DFT results

formula  symmetry  method  result
Ba$_{2}$RuAgN  P4/mmm, #123  r2SCAN+rVV10  real dielectric function ε$_{1}$(633 nm) -3.8; imaginary dielectric function ε$_{2}$(633 nm) 12
Zr$_{6}$Co$_{5}$Rh  Cmmm, #65  r²SCAN  Rh local moment 0.27 μ_B